Calculations on intermetallic TaRu₇ (space group P6̄m2) with r2SCAN yield a density of 13.16 g/cm³, an energy above competing phases of 39 meV/atom, a cohesive energy of 6.60 eV/atom and a states at Fermi level of 1.02 per eV per atom.
Calculations on Co2GaTaS6 (space group P21/m) with r2SCAN+rVV10 yield a density of 5.45 g/cm³, an energy above competing phases of 68 meV/atom and a cohesive energy of 4.74 eV/atom.